First-principles data

We ran r2SCAN on the alpha-divanadium carbide(111) surface and found that its work function φ is 3.58 eV.
We ran r2SCAN on Sc₂Si₄O₁₁ (C2/c, no. 15) and found that its ε∞ is 3.07, its lowest zone-centre optical mode frequency is 25 1/cm and its maximum phonon frequency ω_max at Γ (with NAC) is 1217 1/cm.
When LiYCd₂Te₄ (P3m1, no. 156) is calculated with r²SCAN+rVV10, the bulk modulus K is 35 GPa.
We ran HSE06 on ordered Ta₀.₅Nb₁.₅O₃ (R3̄, no. 148) and found that its calculated minimum vertical gap between the valence and conduction bands is 1.10 eV, its calculated band-gap energy (incl. SOC) is 1.01 eV, its mass density is 6.81 g/cm³ and its formation energy with respect to competing phases is -26 meV atom⁻¹.
When Ag4Pd4Au2Po4Te7 (C2/m) is calculated with r2SCAN, the calculated Eg is 0.00 eV.
When Ge₃As₂ (C2/m, no. 12) (temperature: 300) is calculated with Boltzmann equation in PET-MAD, on a structure that the potential relaxed and DFT didn't, the off-diagonal share of the lattice thermal conductivity at 300 K in an MLIP-based BTE calculation is 0.45 %, the fraction of the scattering of heat-carrying phonons arising from four-phonon (4ph) processes at 300 K in a Boltzmann transport calculation with a machine learning interatomic potential (MLIP) is 9.8 %, the cutoff MFP giving half of the total lattice thermal conductivity at 300 K by the BTE with a machine-learned force field is 92.4 nm, the lattice thermal conductivity κa at 300 K (Boltzmann transport, ML potential) is 8.39 W/(m K), the κ_lat along the b axis at 300 K from the phonon Boltzmann equation with a machine-learned potential is 25.53 W/(m K) and the lattice thermal conductivity κL in the c direction at 300 K from the phonon BTE with a machine learning interatomic potential is 12.15 W/(m K).
When barium sulfite (R3m, no. 160) is calculated with r2SCAN (remark: without LO-TO splitting), the maximum zone-center phonon frequency (no LO-TO splitting) is 935 1/cm.
We ran r2SCAN on LuAgMgTe₃ (P3m1, no. 156) and found that its magnetic moment per atom is 0.00 μB per atom.
We ran rev-vdW-DF2 on carbon diselenide (Cmce, no. 64) and found that its E_form is 0.74 eV per atom.
We ran r²SCAN+rVV10 on a (101)-oriented surface of wilkmanite (trinickel tetraselenide) and found that its E_surf is 0.48 J/m^2.
When Rb₄Au₃Br (Im3̄m, no. 229) (carriers: holes) is calculated with a model fitted to full electron-phonon transport (PBEsol, on bands fitted to HSE06's), the optimised power factor S²σ for hole doping (directional mean, model calibrated on full matrix elements) is 3.0 μW/(cm K²).
When Cu2WSe4 (I-42m) is calculated with r2SCAN, the magnetic moment per atom is 0.00 μB per atom.
When InNbO₃ (R3m, no. 160) is calculated with r2SCAN, the ion-clamped dielectric constant (r²SCAN) is 7.45.
We ran r²SCAN+rVV10 on AsS₂ (P2₁, no. 4) and found that its lattice thermal conductivity κa at 300 K from r2SCAN BTE calculations is 1.68 W/(m K), its b-axis κl at T = 300 K obtained by solving the BTE with the r²SCAN functional is 1.21 W/(m K), its κL along c at 300 K (r2SCAN-BTE) is 1.93 W/(m K), its MFP below which phonons contribute 50% of κ_lat at 300 K (r²SCAN, BTE) is 25.2 nm, its directionally averaged lattice thermal conductivity κl at 300 K for a monoisotopic composition (Peierls–Boltzmann equation, r2SCAN) is 1.69 W/(m K) and its four-phonon scattering fraction for heat-carrying modes at 300 K from the Boltzmann transport equation with r2SCAN is 6.2 %.
We ran HSE06+D3 on BaCdZnSb₂ (Pnma, no. 62) and found that its average volume per atom is 28.1 Å³/atom.
When BaZn₂(AsO₄)₂ (R3̄, no. 148) is calculated with r2SCAN, the magnetic moment per atom is 0.00 μB per atom.
We ran r2SCAN on the (411) surface of FeIr8 (I4/mmm) and found that its work function φ is 5.26 eV.
We ran r²SCAN+rVV10 on ThHfZr₂TeS₁₁ (Pm, no. 6) and found that its E_form is -1.42 eV per atom.
When the (411) surface of PbRe4O12 (Im-3m) is calculated with r2SCAN, the E_surf is 1.11 J/m^2.
When Ti₄NbC₃N₂ (R3̄m, no. 166) is calculated with r2SCAN, the mass density is 5.73 g/cm³, the formation energy with respect to competing phases is 10 meV atom⁻¹, the cohesive energy of the solid is 7.07 eV per atom and the D(EF) is 0.29 per eV per atom.
When BaZn(O₂)₂ (F222, no. 22) is calculated with HSE06, the magnetic moment per atom is 0.00 μB per atom.
We ran r²SCAN+rVV10 on NaBi₃S₅ (P1̄, no. 2) (remark: without LO-TO splitting) and found that its maximum zone-center phonon frequency (no LO-TO splitting) is 272 1/cm.
We ran r2SCAN on Co₁₃Ga₃ (Amm2, no. 38) and found that its E_form is -0.02 eV per atom.
We ran r2SCAN on ZnPt₄S₅ (I4̄m2, no. 119) (temperature: 300) and found that its phonon thermal conductivity κph in the direction where it is highest, from the Boltzmann equation with r2SCAN at 300 K is 45.72 W/(m K), its directionally averaged lattice thermal conductivity κl at 300 K for a monoisotopic composition (Peierls–Boltzmann equation, r2SCAN) is 38.76 W/(m K), its four-phonon scattering fraction for heat-carrying modes at 300 K from the Boltzmann transport equation with r2SCAN is 9.0 %, its MFP below which phonons contribute 50% of κ_lat at 300 K (r²SCAN, BTE) is 140.8 nm, its lattice thermal conductivity κa at 300 K from r2SCAN BTE calculations is 45.72 W/(m K) and its b-axis κl at T = 300 K obtained by solving the BTE with the r²SCAN functional is 45.72 W/(m K).
We ran r²SCAN+U on Cd₂NiO₄ (C2/m, no. 12) and found that its E_form is -1.03 eV per atom.
We ran r²SCAN, from the elastic constants on tantalum borate (I4₁/amd, no. 141) and found that its compressional wave speed in the polycrystal is 8.12 km s⁻¹, its shear-wave speed in the polycrystal is 4.63 km s⁻¹ and its Debye characteristic temperature from elastic data is 732 K.
When Cs₆In₃As₅ (Cmce, no. 64) is calculated with r²SCAN+rVV10, the magnetic moment per atom is 0.00 μB per atom.
When SrIn2AsP (P-3m1) is calculated with HSE06, the calculated minimum vertical gap between the valence and conduction bands is 0.65 eV.
We ran HSE06 on BaPb4O5 (P4/n) and found that its average volume per atom is 23.4 Å³/atom.
When Ga5Al5Sb8As2 (P2) is calculated with r²SCANh, the ε(0) is 12.6.
We ran r2SCAN on ErPt₂ (Fd3̄m, no. 227) and found that its bulk modulus K is 185 GPa.
We ran Meep, on r²SCAN+U with the gap of HSE06 on FeRh₃O₆ (R3, no. 146) and found that its wire-grid polarizer extinction ratio at 365 nm is 31.9 dB and its 365 nm transmittance as a wire-grid polarizer is 63 %.